Formula & Space group & Case & Functional & Remark & Result \\
\hline
amorphous InZnO_x (In/Zn = 1/1) & - & Zn atom (bonded to 4 O; 3.87 Å from the defect) at an O vacancy holding one H (charge -1; as H on metal; the missing O was bonded to 4 In; nearest metals In at 1.9 Å, In at 2.1 Å, In at 2.3 Å, In at 2.6 Å and Zn at 3.1 Å) & HSE06 on r²SCAN geometries & such values missed their lab check; a learned potential made the glass; it may ionize in a larger cell; metals trap two of the electrons, and in HSE06 such forms are almost never as stable as charge +1 & C_Q(⁶⁷Zn) 26.8 MHz \\
amorphous indium gallium zinc oxide with an atomic ratio of In:Ga:Zn = 4:1:1 & - & O atom (bonded to 4 In; 1.79 Å from the defect) at an O vacancy (charge +2; the missing O was bonded to 2 In and 2 Zn; nearest metals In at 2.0 Å, Zn at 2.4 Å, In at 2.7 Å, Zn at 2.8 Å and In at 3.4 Å) & HSE06 on r²SCAN geometries & such values missed their lab check; a learned potential made the glass; includes a lasting rearrangement of the glass & ¹⁷O QCC (C_Q) 4.06 MHz \\
zinc-blende AlAs & - & Hf atom occupying an Al lattice site, net charge +1 per defect, number density 1 x 10^20/cm^3, scattering by free charge carriers excluded & r²SCAN + T-matrix and Boltzmann transport & this method missed its lab check on dopants that give free carriers; the defect's scattering is probably a little low & relative reduction in κ$_{ph}$ (300 K) 72 %; thermal resistivity increment ΔW (300 K) 26 m K/kW \\
HCOO adsorbed on the Ru(0001) surface & - & - & rev-vdW-DF2 & - & d(O_ads–Ru_surf), shortest 2.11 Å; O–C bond length in the adsorbate 1.27 Å; C–H bond length in the adsorbate 1.10 Å \\
bixbyite In$_{2}$O$_{3}$ & Ia-3 & Al atom occupying an In lattice site, charge 0, on the In site with 6 O at 2.18 Å, atom: O with 1 Al at 1.98 Å and 3 In at 2.16 to 2.24 Å, 2.0 Å from the defect & r²SCAN ΔSCF & such values missed their lab check & O 1s binding energy shift with respect to the pristine bulk -0.10 eV; initial-state component of the oxygen 1s XPS chemical shift, referenced to the defect-free host -0.22 eV; final-state relaxation contribution to the O 1s BE shift from the perfect-lattice value 0.12 eV \\
m-ZrO$_{2}$ & - & N–H defect pair (N$_{\mathrm{O}}$–H$_{\mathrm{i}}$), charge -1, spin 1/2, on the O site with 3 Zr at a mean 2.09 Å, about C1 symmetry, nucleus: Zr with 7 O at 2.05 to 2.30 Å, 5.77 Å from the atom with the most spin & r²SCAN on HSE06 geometries & hardly checked against measurements for such a metal; this charge is never the stable one; much of the isotropic part may be the PAW potential's error; the isotropic part is numerically unsure by about 3 MHz; the orbital term is left out, and may be large; the isotropic part lacks core polarization; in a test radical the isotropic part was over 25% off the all-electron value & ⁹¹Zr Fermi contact term A$_{iso}$ -4.68 MHz \\
a-InGaZnO$_{4}$ (low density, 5.53 g/cc) & - & O atom (bonded to 2 In, 1 Ga and 1 Zn at 1.90 to 2.40 Å), no defects, quench #1 & LAK on r²SCAN geometries & such values missed their lab check; a learned potential made the glass & ¹⁷O QCC (C_Q) 2.70 MHz \\
Ga-substituted SiGe (F-43m, 3.7% Ga occupancy on the Si site, 8.7×10²⁰ cm⁻³) & - & chemically ordered alloy, periodic neutral impurities, r2SCAN lattice of the undoped host, spin-orbit coupling neglected & r2SCAN & not checked against measurements & number of delocalised holes introduced per dopant 1 \\
a-SrTiO$_{3}$ & - & reaction Sr-O + H2O → Sr-OH + H-O of one molecule with one Sr-O bond, at a representative 2.59 Å Sr–O bond, with the attacked Sr coordinated by 7 O, and the leaving O by 1 Ti and 3 Sr at 106°, 110° and 118° to that bond & r²SCAN on r²SCAN+rVV10 geometries & the same calculation in r2SCAN+rVV10 missed its lab check on reaction energies; a learned potential made the glass; other bonds change too; the search is unsure in glasses with a metal; the attacked bond doesn't fully break & E(product) − E(empty glass) − E(free molecule) 0.22 eV \\
pair of neutral Li and Ni atoms in vacuum & - & lowest electronic state found, head-on collision, vs. center-of-mass energy & scalar-relativistic ωB97M-V & not checked against measurements & minimum approach distance at an energy of 1000 eV 0.2612 Å; minimum approach distance at an energy of 3000 eV 0.1533 Å \\
quartz (SiO$_{2}$) & P3$_{2}$21 & F–vacancy defect pair (F$_{\mathrm{O}}$–V$_{\mathrm{Si}}$), charge 0, spin 1/2, about C1 symmetry, nucleus: F with 1 Si at 1.58 Å, part of the defect, 3.15 Å from the atom with the most spin & r²SCAN on HSE06 geometries & - & integrated spin magnetization in the atom's Voronoi volume -0.001 electrons \\
AuAl$_{2}$ & Fm-3m & C interstitial defect & r²SCAN + defect scattering theory & not checked against measurements; spin-orbit coupling would change it & Δρ$_{0}$/c in the dilute limit 17.0 μΩ cm per at.% \\
pair of neutral Ne and Bi atoms in vacuum & - & lowest-lying state found, measured from the free-atom dissociation limit & scalar-relativistic r²SCAN & not checked against measurements; lacks spin-orbit coupling, which matters here & interatomic potential energy U(r) at r = 0.9 Å 173.7 eV; interatomic potential energy U(r) at r = 1 Å 111.9 eV; interatomic potential energy U(r) at r = 1.1 Å 71.57 eV; interatomic potential energy U(r) at r = 1.2 Å 46.06 eV; interatomic potential energy U(r) at r = 1.3 Å 29.99 eV; interatomic potential energy U(r) at r = 1.4 Å 19.84 eV \\
Si DB backed by three Si atoms near the Si(001)/HfSiO$_{4}$ interface & - & 0.6 Å into the Si from interface 1, the upper (001) face of Si against HfSiO4, total charge 0, reaction: Si• + HF → Si-F + H & r²SCAN + transition-state theory with a kT/h prefactor & one path at one site in one model; the released atom ends up bonded, not free; more than one step, with one saddle converged; not checked against measurements & log₁₀ of the forward reaction rate (s⁻¹) including zero-point energy at 125 °C -0.5; log₁₀ of the forward reaction rate (s⁻¹) including zero-point energy at 400 °C 5.2; base-10 logarithm of the reverse rate constant (s⁻¹) including zero-point energy at 125 °C 6.5; base-10 logarithm of the reverse rate constant (s⁻¹) including zero-point energy at 400 °C 9.3 \\
ionizing electron–AlCl(PH$_{3}$) collision in the gas phase that yields the AlCl cation, a neutral PH$_{3}$ fragment and 2 free electrons & - & - & B2GP-PLYP-D3(BJ)//ωB97X-D3(BJ) & not checked against measurements & 0 K thermochemical threshold energy 9.26 eV \\
gas-phase reaction Ni(CO)3(OH2) → Ni(CO)3 + H2O & - & - & a collision-limit estimate on r²SCAN-D4//PBE0-D3(BJ) & not checked against measurements & common logarithm of an upper bound on the high-pressure-limit rate constant in s⁻¹ at 200 °C 12.1; common logarithm of an upper bound on the high-pressure-limit rate constant in s⁻¹ at 300 °C 12.8 \\
gaseous BF3(NH2Me) & - & - & PBE0-D3(BJ) & - & molecular dipole 6.24 D; HOMO eigenvalue -10.03 eV; calculated HOMO–LUMO gap 9.28 eV; zero-point vibrational correction 214.3 kJ/mol; standard entropy S° at 298 K 335 J/(mol K); strongest IR band position (harmonic) 914 cm-1 \\
HfSiO$_{4}$ & I4$_{1}$/amd & F interstitial defect, ground-state configuration along the migration path & PBEsol & a rival form or path lies close; not checked against measurements & algebraically smallest eigenvalue of P$_{ij}$, the elastic dipole tensor, in the +1 charge state with E$_{F}$ at the valence-band edge (positive if the crystal expands) 3.5 eV; middle of the three eigenvalues of the elastic dipole P, charge state q = +1, Fermi level pinned at the VBM, P > 0 for expansion 14.5 eV; P$_{max}$(q = +1, E$_{F}$ = E$_{VBM}$), largest eigenvalue of the elastic dipole tensor (positive = expansion) 18.8 eV \\
the reaction CH3O* → CH3* + O* on Si-terminated hexagonal MoSi2(10-11) & - & - & RPBE//rev-vdW-DF2 & not checked against measurements & surface reaction energy ΔE, each adsorbate in its own cell -1.01 eV \\
an antiparallel bilayer of PtSe2 on HfSe2 sliding from AbC AcB to AbC BaC stacking & - & sites lettered from the bottom, anions in capitals, strained to a common lattice & optB86b-vdW & not checked against measurements; sensitive to the choice of valence shells & interlayer binding energy (in AbC AcB stacking) 22.43 meV/Å²; sliding barrier (out of AbC AcB stacking) 25.16 meV per unit cell; sliding barrier per area (out of AbC AcB stacking) 2.101 meV/Å²; sliding barrier (out of AbC BaC stacking) 8.89 meV per unit cell; peak interlayer shear stress (out of AbC AcB stacking) 421 MPa \\
amorphous GaZnO_x (Ga/Zn = 1/5) & - & O atom (bonded to 1 Ga and 2 Zn; 3.25 Å from the defect) at an O vacancy holding one H (charge -1; as H on metal; the missing O was bonded to 2 Ga and 1 Zn; nearest metals Ga at 1.7 Å, Zn at 1.8 Å, Ga at 2.5 Å, Zn at 3.1 Å and Zn at 3.3 Å) & HSE06 on r²SCAN geometries & such values missed their lab check; a learned potential made the glass; metals trap two of the electrons, and in HSE06 such forms are almost never as stable as charge +1 & ¹⁷O QCC (C_Q) 3.96 MHz \\
diamond cubic Si & Fd-3m & Co on Si's site, charge -1, spin 1, about Cs symmetry, nucleus: Co with 4 Si at 2.31 to 2.33 Å, part of the defect and with the most spin & r²SCAN on HSE06 geometries & transition-metal guests' couplings missed their lab check; the orbital term is left out, and may be large; in a test radical the isotropic part was over 25% off the all-electron value & isotropic hyperfine coupling constant of ⁵⁹Co -34.4 MHz; anisotropic ⁵⁹Co hyperfine parameter b (A∥ = a + 2b) -25.0 MHz \\
O-site N dopant in amorphous InGaZnO (In/Ga/Zn = 2/1/3) & - & at an O site originally bonded to Ga at 1.86 Å, Zn at 1.95 Å, Ga at 1.95 Å, Fermi level at the conduction band minimum, against ½N2 and ½O2 & DD-PBE0 & a learned potential made the glass; not checked against measurements, and a related check on crystals missed; a single hole may be bound too weakly; one site in one model & energy of formation for charge state 0 4.62 eV \\
gas-phase dissociative ionization e⁻ + Te(NH2)(NEtMe) → Te(NH2)⁺ + NEtMe + 2 e⁻ & - & - & B2GP-PLYP-D3(BJ)//ωB97X-D3(BJ) & not checked against measurements; a ground state's spin is unsure & 0 K thermochemical threshold energy 9.93 eV \\